{"compound": "Ir6ZnGa2Al3", "space_group": "Immm", "method": "r2SCAN", "formation energy per atom [eV per atom]": -0.74}
{"compound": "SrRhAs", "space_group": "P213", "method": "r2SCAN", "formation energy per atom [eV per atom]": -1.00}
{"compound": "Cu6GaGe", "space_group": "P4/mmm", "method": "r2SCAN", "formation energy per atom [eV per atom]": -0.03}
{"compound": "RbNi15N3", "space_group": "Cmmm", "method": "r2SCAN", "formation energy per atom [eV per atom]": 0.04}
{"compound": "CoNi3GaGe3", "space_group": "Pm", "method": "r2SCAN", "formation energy per atom [eV per atom]": -0.23}
{"compound": "Ti2BiO", "space_group": "Cmcm", "method": "r2SCAN", "formation energy per atom [eV per atom]": -1.42}
{"compound": "Be13C5N2", "space_group": "Cm", "method": "r2SCAN", "formation energy per atom [eV per atom]": -0.47}
{"compound": "Ti2PtAuBN", "space_group": "P-3m1", "method": "r2SCAN", "formation energy per atom [eV per atom]": -1.09}